First-principles data

Within r2SCAN, Al5P3As2 (Imm2) (remark: without LO-TO splitting) is found to have a highest Γ-point phonon frequency of 443 cm⁻¹.
K3Nb2O8Y (P-3m1) was studied in r2SCAN (remark: without LO-TO splitting), where its highest Γ-point phonon frequency equals 898 cm⁻¹.